Calculated properties

| Formula | Space group | Functional | Isotropic shear modulus μ (Hill approximation) [GPa] | Hill-averaged Young's modulus [GPa] | Stiffness matrix element C11 [GPa] | Stiffness matrix element C12 [GPa] | Stiffness matrix element C13 [GPa] | Stiffness matrix element C33 [GPa] |
|---|---|---|---|---|---|---|---|---|
| wurtzite AlP | P63mc | r2SCAN meta-GGA | 50.66 | 128.2 | 165.6 | 61.77 | 43.98 | 188.3 |